formula & space group & functional & result \\
\hline
alpha-GaLi$_{5}$O$_{4}$ & - & r²SCAN & shortest Ga–O bond length 1.84 Å; shortest Li–O bond length 1.89 Å \\
Zn$_{23}$Zr$_{6}$Si & No. 225 & r²SCAN & first-neighbor distance r(Zn–Zn) 2.50 Å; shortest Zr–Si bond length 2.60 Å \\
RhSrO$_{3}$ & No. 62 & r²SCAN & shortest Rh–O bond length 2.00 Å; shortest Sr–O bond length 2.44 Å \\
SnZn$_{2}$Ag$_{5}$ & No. 139 & r²SCAN & first-neighbor distance r(Ag–Ag) 2.83 Å; shortest Ag–Sn bond length 2.83 Å; shortest Ag–Zn bond length 2.83 Å \\
Al$_{7}$Cu$_{16}$Er$_{6}$ & No. 225 & r²SCAN & shortest Cu–Al bond length 2.49 Å; shortest Er–Cu bond length 2.91 Å \\
U$_{2}$AcRb$_{3}$O$_{9}$ & No. 164 & r²SCAN & shortest U–O bond length 2.02 Å; shortest Ac–O bond length 2.47 Å; shortest Rb–O bond length 3.10 Å \\
FeHfB$_{2}$ & No. 62 & r²SCAN & first-neighbor distance r(B–B) 1.77 Å; shortest Fe–B bond length 2.11 Å; shortest Hf–B bond length 2.52 Å \\
InAgBr$_{4}$ & No. 112 & r2SCAN+rVV10 & shortest In–Br bond length 2.53 Å; shortest Ag–Br bond length 2.67 Å \\
LaNiBi & F-43m & r²SCAN & shortest La–Ni bond length 2.90 Å; shortest Ni–Bi bond length 2.90 Å \\
AuCuSr$_{2}$Sb$_{2}$ & No. 187 & r2SCAN+rVV10 & shortest Au–Sb bond length 2.66 Å; shortest Cu–Sb bond length 2.66 Å; shortest Sr–Cu bond length 3.43 Å \\
BaNa$_{6}$O$_{4}$ & No. 137 & r²SCAN & shortest Na–O bond length 2.32 Å; shortest Ba–O bond length 2.52 Å \\
YTeSe & Immm & r2SCAN+rVV10 & shortest Y–Se bond length 2.79 Å; first-neighbor distance r(Te–Te) 2.85 Å \\
kagome Bi$_{5}$Ti$_{3}$Cs & - & r2SCAN+rVV10 & shortest Ti–Bi bond length 2.89 Å; first-neighbor distance r(Ti–Ti) 2.89 Å; shortest Cs–Bi bond length 4.04 Å \\
RhLaP$_{2}$ & No. 166 & r²SCAN & shortest Rh–P bond length 2.47 Å; shortest La–P bond length 2.92 Å \\
KAgPS3 & C2/m & r2SCAN+rVV10 & shortest P–S bond length 1.99 Å; shortest Ag–S bond length 2.37 Å; shortest K–S bond length 3.29 Å \\
TlBBr$_{3}$ & No. 14 & r2SCAN+rVV10 & first-neighbor distance r(B–B) 1.70 Å; shortest B–Br bond length 2.06 Å; shortest Tl–Br bond length 3.37 Å \\
Al$_{5}$AgY$_{6}$ & No. 65 & r²SCAN & shortest Y–Al bond length 3.11 Å; shortest Y–Ag bond length 3.13 Å \\
RuCoSrO$_{6}$ & No. 149 & r2SCAN+U & shortest Co–O bond length 1.86 Å; shortest Ru–O bond length 1.88 Å; shortest Sr–O bond length 2.53 Å \\
AgRhBa$_{2}$ & No. 38 & r²SCAN & shortest Rh–Ag bond length 2.76 Å; shortest Ba–Rh bond length 3.27 Å; shortest Ba–Ag bond length 3.28 Å \\
Na$_{3}$GeS$_{3}$ & No. 14 & r²SCAN & shortest Ge–S bond length 2.21 Å; shortest Na–S bond length 2.78 Å \\
ZnBe$_{6}$Rh$_{5}$ & No. 71 & r²SCAN & shortest Rh–Be bond length 2.30 Å; shortest Be–Zn bond length 2.51 Å \\
Ni$_{12}$Lu$_{2}$P$_{7}$ & No. 174 & r²SCAN & shortest Ni–P bond length 2.14 Å; shortest Lu–P bond length 2.81 Å \\
Ag$_{2}$Mg$_{3}$Ba$_{2}$ & No. 12 & r²SCAN & shortest Mg–Ag bond length 2.90 Å; shortest Ba–Ag bond length 3.38 Å \\
BaGeSe$_{3}$ & No. 64 & r2SCAN+rVV10 & shortest Ge–Se bond length 2.33 Å; shortest Ba–Se bond length 3.37 Å \\